[PBEsol] Ag2 F6 Ir1 (space group P-31m, no. 162), point defect Co_Ag, 1/6 substitution: density of states within about 0.4 eV of the Fermi level = 0.638 states/eV per atom, spin polarisation near the Fermi level = -43.98 %, net spin moment of the cell = 4.998 μB, largest spin moment on one atom = 2.631 μB
[HSE06] Hf3 N7 Zr4 (space group R3, no. 146), point defect Se_N (site 2 of 3), 1/14 substitution: density of states within about 0.4 eV of the Fermi level = 0.292 states/eV per atom